{"formula": "Rb2CaNiF6", "sg": "Fm-3m", "xc": "PBEsol", "calculated energy gap between occupied and unoccupied states [eV]": 1.667}
{"formula": "Sn₄SiGe₃", "sg": "Pmm2", "case": "neutral vacant tin site (site 4 of 4), 32-site supercell, all Δμ = 0 relative to the elemental phases", "xc": "rev-vdW-DF2", "remark": "doubtful: it includes the strain energy of another functional's geometry", "energy of formation [eV]": 0.08}